Computed values

compound  theory  remark  ΔH_rxn at 298 K [kJ/mol]
gas-phase reaction GaMe2(NHiPr) → GaMe2(NH2) + propene  ωB97M(2)//PBE0-D3(BJ)  not checked against measurements  68.7